Sc2CoSi2 in C2/m, #12, bismuth-on-silicon substitution (next to 1 Co, 7 Sc and 1 Si), x_Bi = 12.5%; r²SCAN; average DOS within approximately ±0.4 eV of the Fermi level 0.621 states/eV per atom
KMnSbI6 in P312; GGA-PBEsol; C44 4.75 GPa; highest spin moment of any atom 4.456 μB; Poisson's ratio ν_H in the Hill approximation 0.320; polycrystalline longitudinal sound velocity 1.995 km/s; S-wave velocity of the polycrystalline material 1.026 km/s; elastic Debye temperature θ_D 98.74 K
ZrTi2Nb6 in C2/m, #12, (0 1 0) surface plane, thickness t = 9.2 Å; r²SCAN; average DOS within approximately ±0.2 eV of the Fermi level 1.358 states/eV per atom
In8AlGaP4Sb6 in C2, #5; OFR2 (remark: doubtful: it includes the strain energy of another functional's geometry); formation energy -0.2 eV atom⁻¹
Ir5Sn7 in I4mm, #107, bismuth-on-tin substitution (site 1 of 3), 1 out of 21; r2SCAN+SOC (remark: doubtful: it includes the strain energy of another functional's geometry); substitutional energy 0.8 eV
PtV2Se6 in C2/m, sheet, 1 layer; HSE06+D3(BJ); net magnetization 0.2 Bohr magnetons per atom
La6AsP2Te3 in P-1, #2, sulfur-on-phosphorus substitution, 1 out of 8; r²SCAN; a 4.393 angstrom; b-axis lattice constant 9.014 angstrom; unit-cell edge length c 10.03 angstrom; ⟨d_NN⟩ (dopant site, 6-fold coordination) 3.013 angstrom; relative change in volume per atom -0.278 %
LaAgZn2 in Pnma; GGA-PBEsol; lowest ω_opt(Γ) (< 0 if imaginary) 52.12 cm-1